DFT results

Calculations on BaScGa (space group P4/nmm) with r2SCAN yield an energy of formation of -0.45 eV/atom.
Calculations on MnTaB (space group No. 51) with r2SCAN yield an energy of formation of -0.55 eV/atom.
With r2SCAN, we obtain for Ni₃As (space group No. 82) an energy of formation of -0.16 eV/atom.
With r2SCAN+rVV10, we obtain for PuUK₂Te₄ (space group No. 10) an energy of formation of -1.36 eV/atom.
With r2SCAN+rVV10, we obtain for RuCdCsBr₆ (space group No. 5) an energy of formation of -0.95 eV/atom.
Calculations on Ti2NbCo3 (space group Imma) with r2SCAN yield an energy of formation of -0.30 eV/atom.
Calculations on InNbTe₂O₈ (space group No. 29) with r2SCAN yield an energy of formation of -1.79 eV/atom.
With r2SCAN, we obtain for RuSnSe (space group No. 14) an energy of formation of -0.26 eV/atom.
Calculations on C₂O₅F₂ (space group No. 92) with r2SCAN+rVV10 yield an energy of formation of -0.99 eV/atom.
With r2SCAN, we obtain for SnRh₅Sc₂ (space group No. 55) an energy of formation of -0.81 eV/atom.
With r2SCAN, we obtain for Pt₂NiY₃ (space group No. 11) an energy of formation of -1.03 eV/atom.
With r2SCAN+rVV10, we obtain for C₁₆H₁₆CuN₄O₈ (space group No. 2) an energy of formation of -0.39 eV/atom.